Task: estimate the r²SCAN with HSE06 band edges result for a Ga_Ge center in hexagonal Ca3Ge4 (P6_3/m) (Wyck. 6h, x/a = 0.37, y/b = 0.06, z/c = 0.25, allowed chemical potentials that minimize the defect's E_f).
Answer: defect formation energy with E_F halfway between the VBM and CBM 0.38 eV